Calculated properties

| Crystal | System | Method | Remark | Bader atomic charge q(Hf) in the electronic ground state [e] | Hf Bader charge (core-hole state, incl. hole charge) [e] |
|---|---|---|---|---|---|
| amorphous HfO2 with a surface OH density of 6.7 nm⁻² | surface Hf atom (bonded to 6 O, and to Cl of the adsorbate; 3.1 Å below the adsorbate-free surface's top heavy atom) beside the adsorbed product of the step O-H* + HfCl4 → O-HfCl3* + HCl, at a coverage of 0.84/nm² | r2SCAN on r2SCAN+rVV10 geometries | one small patch, and a learned potential made the glass; the product may have lower forms | 2.65 | 2.79 |